First-principles data

Q: What does r2SCAN+D3(BJ) give for HgGeO3 (space group R-3c, #167) (remark: doubtful: it includes the strain energy of another functional's geometry)?
A: The formation energy from the elements is -1.18 eV per atom.

Q: What does MACE-MPA-0 (machine-learned potential) give for AgSb2Te4 (space group R-3m) (remark: doubtful: it includes the strain energy of another functional's geometry)?
A: The formation energy from the elements is -0.13 eV per atom.

Q: What does r2SCAN+D4 give for Mg2Cd3SeSTe3 (space group C222_1, #20) (remark: doubtful: it includes the strain energy of another functional's geometry)?
A: The formation energy from the elements is -0.83 eV per atom.

Task: estimate the hybrid DFT (HSE06) result for Ca2Pt2GaSn3 (space group Cm, #8).
Answer: formation energy from the elements -0.82 eV per atom

Q: What does DFT (r2SCAN) give for Y8C2BiP3 (space group Amm2, #38)?
A: The formation energy from the elements is -0.94 eV per atom.

Q: What does hybrid DFT (HSE06) give for La2AgAuIn4 (space group Amm2, #38)?
A: The formation energy from the elements is -0.60 eV per atom.

Task: estimate the PET-OMat-S (machine-learned potential) result for Hf3Rh4Ni (space group P4/mmm).
Answer: formation energy from the elements -0.72 eV per atom

Q: What does DFT-PBEsol give for CsKMgPb (space group P2_1/m, #11)?
A: The formation energy from the elements is -0.14 eV per atom.

Q: What does DFT-PBEsol give for MnPt6Ni5 (space group Immm, #71)?
A: The formation energy from the elements is -0.14 eV per atom.

Task: estimate the GAM result for Hf5C4P (space group Immm, #71).
Answer: formation energy from the elements -0.34 eV per atom

Q: What does SG4 give for Be2ZnCd5S8 (space group C2)?
A: The formation energy from the elements is -0.67 eV per atom.

Task: estimate the PBEsol+D3(BJ) result for Li2HgSiS3Se (space group Cc) (remark: doubtful: it includes the strain energy of another functional's geometry).
Answer: formation energy from the elements -0.88 eV per atom

Q: What does TPSS give for Zr4Co7Ge6 (space group Im-3m, #229) (remark: doubtful: it includes the strain energy of another functional's geometry)?
A: The formation energy from the elements is -0.66 eV per atom.

Task: estimate the SevenNet-l3i5 (machine-learned potential) result for LaLi2Au3 (space group P4/mmm).
Answer: formation energy from the elements -0.63 eV per atom

Task: estimate the hybrid DFT (HSE06) result for MgZn4S3Se2 (space group R3m).
Answer: formation energy from the elements -1.04 eV per atom

Task: estimate the r2SCAN-L result for BGa2Sb3As6 (space group P3m1, #156) (remark: doubtful: it includes the strain energy of another functional's geometry).
Answer: formation energy from the elements 0.07 eV per atom

Task: estimate the r2SCAN+rVV10 result for Sn2TiSe3Te3 (space group Cm, #8).
Answer: formation energy from the elements -0.50 eV per atom

Task: estimate the OFR2 result for Hf5Zn3 (space group P4/mmm) (remark: doubtful: it includes the strain energy of another functional's geometry).
Answer: formation energy from the elements -0.20 eV per atom

Q: What does revTPSS give for Au2Ga2C3 (space group R3m, #160) (remark: doubtful: it includes the strain energy of another functional's geometry)?
A: The formation energy from the elements is 1.09 eV per atom.

Task: estimate the PBEsol+D3 result for SrCu4Sn2 (space group I4/mcm) (remark: doubtful: it includes the strain energy of another functional's geometry).
Answer: formation energy from the elements -0.23 eV per atom

Q: What does MACE-MPA-0 (machine-learned potential) give for Pt2NiCu2Al5 (space group Cm)?
A: The formation energy from the elements is -0.62 eV per atom.

Q: What does MACE-MPA-0 (machine-learned potential) give for SiSeS (space group Pm, #6) (remark: doubtful: it includes the strain energy of another functional's geometry)?
A: The formation energy from the elements is -0.56 eV per atom.

Q: What does hybrid DFT (HSE06) give for In2Ga3Al2As7 (space group R3m, #160)?
A: The formation energy from the elements is -0.47 eV per atom.

Q: What does SevenNet-l3i5 (machine-learned potential) give for ZrIr2Si3 (space group I4/mmm, #139)?
A: The formation energy from the elements is -0.75 eV per atom.

Q: What does PET-OMAD-S (machine-learned potential) give for an isolated sheet of GeSbGaTe4?
A: The formation energy from the elements is -0.12 eV per atom.

Task: estimate the mBEEF result for Ti5Ir3 (space group Im-3m, #229).
Answer: formation energy from the elements -0.78 eV per atom

Task: estimate the MACE-MPA-0 (machine-learned potential) result for Mn3Ni7 (space group C2/m, #12) (remark: not the ground state).
Answer: formation energy from the elements -0.10 eV per atom

Task: estimate the PET-OMat-S (machine-learned potential) result for CsTaCl6 (space group C2/m, #12).
Answer: formation energy from the elements -1.79 eV per atom
When CsTaCl6 (phase not stated) is measured, the formation enthalpy is -1410 kJ/mol (single crystal, 298 K).

Q: What does RPA@r2SCAN give for PtAuPb2 (space group P-3m1, #164)?
A: The formation energy from the elements is -0.14 eV per atom.

Task: estimate the DFT (r2SCAN) result for BaV2PbO6 (space group P4/mmm, #123).
Answer: formation energy from the elements -2.57 eV per atom

Q: What does SCAN give for Ag2AlInO4 (space group P2/m, #10) (remark: doubtful: it includes the strain energy of another functional's geometry)?
A: The formation energy from the elements is -1.71 eV per atom.

Task: estimate the DFT-PBEsol result for Mg4PdAg2 (space group R-3m).
Answer: formation energy from the elements -0.31 eV per atom